First-principles data

- Co9Cu2Pd [Immm, No. 71]: EAM (force field) incompressibility 165 GPa
- CaMg3H4N4 [P2, No. 3]: SOGGA incompressibility 68 GPa
- Mg3CdO4 [P4/nmm, No. 129]: SevenNet-0 (machine-learned potential) incompressibility 155 GPa
- CaLa2InN [P4/mmm, No. 123]: PET-OMat-S (machine-learned potential) incompressibility 59 GPa